ZrRu3C (space group Pm-3m) by r2SCAN (remark: without LO-TO splitting) → highest Γ-point phonon frequency 504 cm-1
Br9 Cs3 In2 (space group No. 194) by r²SCAN+rVV10 (remark: without LO-TO splitting) → highest Γ-point phonon frequency 215 cm-1
In2 S3 Si1 (space group No. 2) by r²SCAN+rVV10 (remark: without LO-TO splitting) → highest Γ-point phonon frequency 571 cm-1
Ag1 Cd3 F20 Zr3 (space group No. 176) by r2SCAN (remark: has imaginary modes; without LO-TO splitting) → highest Γ-point phonon frequency 623 cm-1
Ba2 O9 V3 (space group No. 4) by PBEsol+U (remark: without LO-TO splitting) → highest Γ-point phonon frequency 913 cm-1
SrAlON (space group Pca21) by r2SCAN (remark: without LO-TO splitting) → highest Γ-point phonon frequency 813 cm-1
Cu1 La2 S4 (space group No. 14) by r2SCAN (remark: without LO-TO splitting) → highest Γ-point phonon frequency 463 cm-1
As2 Sn1 Te4 (space group No. 166) by r²SCAN+rVV10 (remark: has imaginary modes; without LO-TO splitting) → highest Γ-point phonon frequency 188 cm-1
Cr1 Na2 Se6 Ti2 (space group No. 2) by r2SCAN (remark: without LO-TO splitting) → highest Γ-point phonon frequency 305 cm-1
copper(II) hexafluoroarsenate (space group No. 2) by r²SCAN+rVV10 (remark: without LO-TO splitting) → highest Γ-point phonon frequency 772 cm-1
Er3 Pr1 S6 (space group No. 11) by r2SCAN (remark: without LO-TO splitting) → highest Γ-point phonon frequency 347 cm-1
B1 Mn1 O1 P1 (space group No. 26) by r2SCAN (remark: has imaginary modes; without LO-TO splitting) → highest Γ-point phonon frequency 938 cm-1